Within r2SCAN+rVV10, Ga₄P₄Se₃S₁₃ [P1, triclinic] is found to have a density-of-states mass of the electrons of 1.62 mₑ, an electron mass in the lightest direction of 0.76 mₑ, an electron mass in the heaviest direction of 3.27 mₑ, an electrons' distance to the next band at their edge of 0.14 eV, a density-of-states mass of the holes of 1.19 mₑ and a hole mass in the lightest direction of 0.93 mₑ.
Within r2SCAN+rVV10, SrCaSi [Pnma, orthorhombic] is found to have a density-of-states mass of the electrons of 0.38 mₑ, an electron mass in the lightest direction of 0.13 mₑ, an electron mass in the heaviest direction of 0.79 mₑ, an electrons' distance to the next band at their edge of 0.82 eV, a density-of-states mass of the holes of 1.91 mₑ and a hole mass in the lightest direction of 0.43 mₑ.
Within r2SCAN+rVV10, Ag₅VS₄Cl₂ [Amm2, orthorhombic] is found to have a density-of-states mass of the electrons of 0.76 mₑ, an electron mass in the lightest direction of 0.25 mₑ, an electron mass in the heaviest direction of 2.95 mₑ, an electrons' distance to the next band at their edge of 0.62 eV, a density-of-states mass of the holes of 1.38 mₑ and a hole mass in the lightest direction of 0.30 mₑ.
Within r2SCAN+rVV10, InGa₃AsP₃ [Cm, monoclinic] is found to have a density-of-states mass of the electrons of 0.14 mₑ, an electron mass in the lightest direction of 0.12 mₑ, an electron mass in the heaviest direction of 0.24 mₑ, an electrons' distance to the next band at their edge of 0.50 eV, a density-of-states mass of the holes of 0.58 mₑ and a hole mass in the lightest direction of 0.13 mₑ.
AgNO₃·H₂O [P1, triclinic] was studied in r2SCAN+D4, where its density-of-states mass of the electrons equals 2.01 mₑ, its electrons' least distance to the next band, among the states near their edge equals 0.56 eV, its electron mass in the lightest direction equals 0.62 mₑ, its electrons' distance to the next band at their edge equals 0.60 eV, its density-of-states mass of the holes equals 4.74 mₑ and its holes' least distance to the next band, among the states near their edge equals 0.02 eV.
Zn₃BeS₄ [Pmm2, orthorhombic] was studied in r2SCAN, where its density-of-states mass of the electrons equals 0.26 mₑ, its electron mass in the lightest direction equals 0.24 mₑ, its electron mass in the heaviest direction equals 0.32 mₑ, its electrons' distance to the next band at their edge equals 0.33 eV, its density-of-states mass of the holes equals 1.15 mₑ and its hole mass in the lightest direction equals 0.32 mₑ.
Within r2SCAN+rVV10, ordered TlI₀.₅Br₀.₅ [Amm2, orthorhombic] is found to have a density-of-states mass of the electrons of 0.51 mₑ, an electron mass in the lightest direction of 0.30 mₑ, an electron mass in the heaviest direction of 0.34 mₑ, an electrons' distance to the next band at their edge of 0.79 eV, a density-of-states mass of the holes of 0.86 mₑ and a hole mass in the lightest direction of 0.31 mₑ.
Zn₄Sb₂O₉ [P3̄c1, trigonal] was studied in r2SCAN, where its density-of-states mass of the electrons equals 0.24 mₑ, its electron mass in the lightest direction equals 0.25 mₑ, its electron mass in the heaviest direction equals 0.25 mₑ, its electrons' distance to the next band at their edge equals 1.65 eV, its density-of-states mass of the holes equals 2.64 mₑ and its hole mass in the lightest direction equals 1.32 mₑ.
CsSnBr₃ [R3̄c, rhombohedral] was studied in r2SCAN+rVV10, where its density-of-states mass of the electrons equals 0.49 mₑ, its electron mass in the lightest direction equals 0.33 mₑ, its electron mass in the heaviest direction equals 0.33 mₑ, its electrons' distance to the next band at their edge equals 0.05 eV, its density-of-states mass of the holes equals 0.08 mₑ and its hole mass in the lightest direction equals 0.08 mₑ.
Within r2SCAN, KMnSb [P4/nmm, tetragonal] is found to have a density-of-states mass of the electrons of 2.89 mₑ, an electron mass in the lightest direction of 1.29 mₑ, an electron mass in the heaviest direction of 1.37 mₑ, an electrons' distance to the next band at their edge of 0.46 eV, a density-of-states mass of the holes of 3.72 mₑ and a hole mass in the lightest direction of 0.55 mₑ.
Ba8HfSn7O24 [I4/mmm] was studied in r2SCAN, where its density-of-states mass of the electrons equals 0.26 mₑ, its electron mass in the lightest direction equals 0.26 mₑ, its electron mass in the heaviest direction equals 0.27 mₑ, its electrons' distance to the next band at their edge equals 2.93 eV, its density-of-states mass of the holes equals 6.51 mₑ and its hole mass in the lightest direction equals 1.95 mₑ.
PbAl₂O₄ [Ama2, orthorhombic] was studied in r2SCAN, where its density-of-states mass of the electrons equals 2.02 mₑ, its electron mass in the lightest direction equals 0.68 mₑ, its electron mass in the heaviest direction equals 5.72 mₑ, its electrons' distance to the next band at their edge equals 1.33 eV, its density-of-states mass of the holes equals 5.74 mₑ and its hole mass in the lightest direction equals 1.47 mₑ.
Cu₆SnWSe₈ [F4̄3m, cubic] was studied in r2SCAN, where its density-of-states mass of the electrons equals 0.12 mₑ, its electron mass in the lightest direction equals 0.14 mₑ, its electron mass in the heaviest direction equals 0.14 mₑ, its electrons' distance to the next band at their edge equals 0.99 eV, its density-of-states mass of the holes equals 2.61 mₑ and its hole mass in the lightest direction equals 0.95 mₑ.
NaCrO2 [I41/amd] was studied in r2SCAN+U+rVV10, where its density-of-states mass of the electrons equals 1.70 mₑ, its electrons' least distance to the next band, among the states near their edge equals 0.09 eV, its electron mass in the lightest direction equals 0.65 mₑ, its electron mass in the heaviest direction equals 14.54 mₑ, its electrons' distance to the next band at their edge equals 0.30 eV and its density-of-states mass of the holes equals 5.45 mₑ.
Within r2SCAN, LiCrSe₂ [R3̄m, rhombohedral] is found to have a density-of-states mass of the electrons of 5.29 mₑ, an electron mass in the lightest direction of 0.71 mₑ, an electrons' distance to the next band at their edge of 0.72 eV, a density-of-states mass of the holes of 3.81 mₑ, a hole mass in the lightest direction of 1.47 mₑ and a hole mass in the heaviest direction of 19.03 mₑ.
LaCd₂SbO₆ [Pc, monoclinic] was studied in r2SCAN, where its density-of-states mass of the electrons equals 0.30 mₑ, its electron mass in the lightest direction equals 0.30 mₑ, its electron mass in the heaviest direction equals 0.32 mₑ, its electrons' distance to the next band at their edge equals 2.88 eV, its density-of-states mass of the holes equals 7.88 mₑ and its hole mass in the lightest direction equals 2.90 mₑ.
TaO2Br [Cmcm] was studied in r2SCAN+rVV10, where its density-of-states mass of the electrons equals 1.31 mₑ, its electron mass in the lightest direction equals 0.28 mₑ, its electrons' distance to the next band at their edge equals 0.35 eV, its density-of-states mass of the holes equals 3.88 mₑ, its hole mass in the lightest direction equals 0.96 mₑ and its hole mass in the heaviest direction equals 7.81 mₑ.
Within r2SCAN+rVV10, ZnCl₂ [R3̄m, rhombohedral] is found to have a density-of-states mass of the electrons of 1.357 mₑ, an electron mass in the lightest direction of 0.527 mₑ, an electron mass in the heaviest direction of 0.749 mₑ, an electrons' distance to the next band at their edge of 2.69 eV, a density-of-states mass of the holes of 14.72 mₑ and a hole mass in the lightest direction of 1.917 mₑ.
Ruddlesden-Popper Sr2TiO4 [I4/mmm] was studied in r2SCAN, where its density-of-states mass of the electrons equals 1.95 mₑ, its electron mass in the lightest direction equals 0.45 mₑ, its electrons' distance to the next band at their edge equals 0.85 eV, its density-of-states mass of the holes equals 3.58 mₑ, its hole mass in the lightest direction equals 1.02 mₑ and its hole mass in the heaviest direction equals 2.66 mₑ.
cubic Ca₃PCl₃ was studied in r2SCAN+rVV10, where its density-of-states mass of the electrons equals 1.31 mₑ, its electron mass in the lightest direction equals 0.54 mₑ, its electron mass in the heaviest direction equals 0.54 mₑ, its electrons' distance to the next band at their edge equals 0.00 eV, its density-of-states mass of the holes equals 1.23 mₑ and its hole mass in the lightest direction equals 0.61 mₑ.
Lu2FeN3 [Immm] was studied in r2SCAN, where its density-of-states mass of the electrons equals 0.94 mₑ, its electron mass in the lightest direction equals 0.26 mₑ, its electron mass in the heaviest direction equals 0.89 mₑ, its electrons' distance to the next band at their edge equals 0.77 eV, its density-of-states mass of the holes equals 1.22 mₑ and its hole mass in the lightest direction equals 0.61 mₑ.
Sr₃Cd₆Sb₄P₂ [C2/m, monoclinic] was studied in r2SCAN+rVV10, where its density-of-states mass of the electrons equals 0.48 mₑ, its electron mass in the lightest direction equals 0.11 mₑ, its electron mass in the heaviest direction equals 4.48 mₑ, its electrons' distance to the next band at their edge equals 0.73 eV, its density-of-states mass of the holes equals 0.69 mₑ and its hole mass in the lightest direction equals 0.18 mₑ.
Within r2SCAN+rVV10, InBr [Pm3̄m, cubic] is found to have a density-of-states mass of the electrons of 0.39 mₑ, an electron mass in the lightest direction of 0.18 mₑ, an electron mass in the heaviest direction of 0.18 mₑ, an electrons' distance to the next band at their edge of 3.92 eV, a density-of-states mass of the holes of 0.62 mₑ and a hole mass in the lightest direction of 0.27 mₑ.
PtRhSBr₅ [P1̄, triclinic] was studied in r2SCAN+rVV10, where its density-of-states mass of the electrons equals 3.91 mₑ, its electron mass in the lightest direction equals 0.69 mₑ, its electron mass in the heaviest direction equals 25.2 mₑ, its electrons' distance to the next band at their edge equals 0.34 eV, its density-of-states mass of the holes equals 3.16 mₑ and its hole mass in the lightest direction equals 1.77 mₑ.